DFT results

When the reaction Rh(acac)2* → Rh(acac)* + acac* on Rh(100) (acac: acetylacetonate) is calculated with r2SCAN+rVV10//rev-vdW-DF2 (remark: the same calculation in rev-vdW-DF2 missed its lab check; DFT didn't follow the whole path), the forward activation barrier from the adsorbed reactant is 0.78 eV.

When the reaction BH3* → BH2* + H* on Ir(111) precovered with 21.3 B per nm² (1.03 nm² cell) is calculated with RPBE//rev-vdW-DF2 (remark: the surface itself rearranges; the layer rearranges into a higher form than its reference, and a lower one may exist; the search may have missed a lower arrangement of the layer), the forward activation barrier from the adsorbed reactant is 0.29 eV, the reverse barrier referenced to the products adsorbed separately is 1.30 eV and the transition-state energy relative to the gas-phase reactant is -1.59 eV.

When bond scission N₂O* → NO* + N* on Mo(110) bearing 1.1 coadsorbed toluene per nm² (periodic surface cell of 1.75 square nanometres) is calculated with RPBE//rev-vdW-DF2 (remark: an adsorbed state may be short-lived; it may split as it lands), the forward activation barrier from the adsorbed reactant is 0.01 eV.

When the reaction O2* → 2 O* on Ru(10-15) precovered with 1.2 dmpd per nm² (1.69 nm² cell, dmpd: 2,4-dimethylpentadienyl) is calculated with optB88-vdW//rev-vdW-DF2 (remark: the same calculation in rev-vdW-DF2 missed its lab check on clean surfaces' barriers; an adsorbed state may be short-lived; it may split as it lands), the forward activation barrier from the adsorbed reactant is 0.01 eV.

When the elementary step CH₂NH₂* → CH₂NH* + H* at the Al/Ru-terminated (110) surface of RuAl is calculated with rev-vdW-DF2 (remark: this method missed its lab check), the forward activation barrier from the adsorbed reactant is 0.99 eV.